First-principles data

formula; space group; case; functional; remark; result
Al₃Pd₂Fe; P4/mmm, no. 123; -; GGA-PBEsol; -; "near-Fermi-level density of states (DOS, window half-width ≈ 0.2 eV) 0.476 states/eV per atom; G_VRH 75.57 GPa; E_VRH 198.6 GPa; c11 269.6 GPa; c12 116.7 GPa; c13 154.8 GPa"
ReMnSn₂O₆; Fm3̄m, no. 225; keeping the Pb₂MnReO₆ lattice; r2SCAN meta-GGA; doubtful; "near-Fermi-level density of states (DOS, window half-width ≈ 0.2 eV) 0.437 states/eV per atom; spin polarization near EF -35.84 %; largest local spin magnetic moment μ_spin 4.300 μ_B"
V2ReS6; Cm; -; r2SCAN+rVV10; -; near-Fermi-level density of states (DOS, window half-width ≈ 0.2 eV) 0.409 states/eV per atom
MoV₂S₂Se₄; P3m1, no. 156; -; rVV10; -; "near-Fermi-level density of states (DOS, window half-width ≈ 0.2 eV) 0.180 states/eV per atom; spin polarization near EF -35.21 %; largest local spin magnetic moment μ_spin 0.931 μ_B"
MnCo2Pb; Fm-3m; +1.5% uniaxial strain along [001]; r2SCAN meta-GGA; -; "near-Fermi-level density of states (DOS, window half-width ≈ 0.2 eV) 0.672 states/eV per atom; mean magnitude of the group velocity on the Fermi surface 3.862 10⁵ m/s; spin polarization near EF -27.66 %; largest local spin magnetic moment μ_spin 3.598 μ_B; elastic strain energy 1.174 meV atom⁻¹; tension-positive uniaxial stress 1.748 GPa"
BaPd2AsSb; I4/mmm; +4.5% shear strain between [001] and [110]; r2SCAN meta-GGA; -; "near-Fermi-level density of states (DOS, window half-width ≈ 0.2 eV) 0.397 states/eV per atom; elastic strain energy 6.080 meV atom⁻¹; shear stress component 1.869 GPa"
MnPdO₂; R3̄m, no. 166; -; GGA-PBEsol; -; "near-Fermi-level density of states (DOS, window half-width ≈ 0.2 eV) 0.525 states/eV per atom; mean magnitude of the group velocity on the Fermi surface 2.576 10⁵ m/s; spin polarization near EF -42.12 %; largest local spin magnetic moment μ_spin 2.134 μ_B"
Ag₄TiMg; Cmmm, no. 65; under uniaxial strain of +1.5% in the [100] direction, other dimensions fixed; HSE12; -; "near-Fermi-level density of states (DOS, window half-width ≈ 0.2 eV) 0.296 states/eV per atom; elastic strain energy 2.378 meV atom⁻¹; tension-positive uniaxial stress 2.871 GPa"